DFT results

Calculations on Cd2SeTe (P-4m2) with SCAN yield a V/N of 31.7 Å^3/atom. Calculations on MgTiF6 (Fm-3m) with AM05 yield a V/N of 14.4 Å^3/atom.